Simulation summary

According to LAK on r²SCAN geometries, an O atom (bonded to 2 Ga and 2 Zn at 1.90 to 2.20 Å) in a-InGaZnO (In:Ga:Zn = 1:3:6) (sample 2, generated by quenching, no defect introduced) (remark: such values missed their lab check; a learned potential made the glass) has a C_Q(¹⁷O) of 3.04 MHz.